Simulation summary

rSCAN gives trigonal BaSrIr2O6 [P3m1, No. 156] (remark: doubtful: it includes the strain energy of another functional's geometry) a mixing energy relative to BaIrO3 and SrIrO3 in the P63mc structure of 6.895 meV per atom.